Computed values

Formula; Symmetry; System; Theory; Remark; Result
MgRh2Sb; Fm-3m; -; r2SCAN; the crystal is unstable; energy of decomposition with loss of solid magnesium 0.43 eV per Mg atom
Mg3ZnS4; Pmn21; species: Mg Zn; r2SCAN; -; "energy of decomposition with loss of solid magnesium 3.35 eV per Mg atom; weight loss as magnesium in the first decomposition step 27.4 %; ΔE for loss of Zn as a solid 1.96 eV per Zn atom; weight loss as zinc in the first decomposition step 24.5 %"